Crystal; Space group; Method; Result
BiFr₅H₂; I4/mcm; r²SCAN+rVV10; "D_calc 6.25 g/cc; formation energy ΔE_cp relative to the most competing phases 21 meV/atom"
Ni₅CoSi₃; Pnma; DFT (r2SCAN); "D_calc 7.61 g/cc; formation energy ΔE_cp relative to the most competing phases -1 meV/atom; cohesive energy 5.16 eV per atom; DOS(E_F) 0.30 per eV per atom"